First-principles data

the nickel zirconium telluride Ni₂ZrTe₂ [P-4m2, tetragonal] (nonmagnetic calculation) was studied in r2SCAN, where its crystallographic density D_x equals 7.14 g/cm³ and its cohesive energy per atom equals 4.51 eV/atom. Within r2SCAN, Na3Fe2N4 [Pnma] is found to have a crystallographic density D_x of 3.31 g/cm³, an energy relative to the most stable decomposition products of 31 meV atom⁻¹, a cohesive energy per atom of 3.68 eV/atom and a density of states at the Fermi energy of 0.15 per eV per atom. Within r2SCAN, TiCoOsGa [F-43m] is found to have a crystallographic density D_x of 11.53 g/cm³, an energy relative to the most stable decomposition products of 31 meV atom⁻¹, a cohesive energy per atom of 5.56 eV/atom and a density of states at the Fermi energy of 0.06 per eV per atom. Within r2SCAN+rVV10, CaAl2Se4 [Ama2] is found to have a crystallographic density D_x of 3.89 g/cm³, an energy relative to the most stable decomposition products of 14 meV atom⁻¹ and a cohesive energy per atom of 4.32 eV/atom. Co3Be2Ge [P-3m1] was studied in r2SCAN, where its crystallographic density D_x equals 7.74 g/cm³, its energy relative to the most stable decomposition products equals -11 meV atom⁻¹, its cohesive energy per atom equals 4.48 eV/atom and its density of states at the Fermi energy equals 0.25 per eV per atom. Within r2SCAN, the rubidium titanium selenide RbTiSe₂ [R-3m, rhombohedral] is found to have a crystallographic density D_x of 4.75 g/cm³, an energy relative to the most stable decomposition products of 64 meV atom⁻¹, a cohesive energy per atom of 4.01 eV/atom and a density of states at the Fermi energy of 0.32 per eV per atom. the lithium magnesium phosphide LiMgP [P4/nmm, tetragonal] was studied in LAK, where its crystallographic density D_x equals 1.83 g/cm³. Within r2SCAN+rVV10, NaNi₂GeO₆ [C2/m, monoclinic] is found to have a crystallographic density D_x of 4.47 g/cm³, an energy relative to the most stable decomposition products of 30 meV atom⁻¹, a cohesive energy per atom of 4.66 eV/atom and a density of states at the Fermi energy of 0.28 per eV per atom. MoRhP [P-62m] was studied in r2SCAN, where its crystallographic density D_x equals 9.36 g/cm³, its energy relative to the most stable decomposition products equals 37 meV atom⁻¹, its cohesive energy per atom equals 5.44 eV/atom and its density of states at the Fermi energy equals 0.37 per eV per atom. the manganese tin arsenide MnSnAs₂ [Pna2₁, orthorhombic] was studied in PBEsol, where its crystallographic density D_x equals 5.36 g/cm³. MnRhZn intermetallic [Imm2, orthorhombic] was studied in r2SCAN, where its crystallographic density D_x equals 8.98 g/cm³, its energy relative to the most stable decomposition products equals -13 meV atom⁻¹, its cohesive energy per atom equals 3.79 eV/atom and its density of states at the Fermi energy equals 0.35 per eV per atom. Within r2SCAN+rVV10, HgIBr [Pmn2₁, orthorhombic] is found to have a crystallographic density D_x of 6.34 g/cm³, an energy relative to the most stable decomposition products of 0 meV atom⁻¹ and a cohesive energy per atom of 1.66 eV/atom.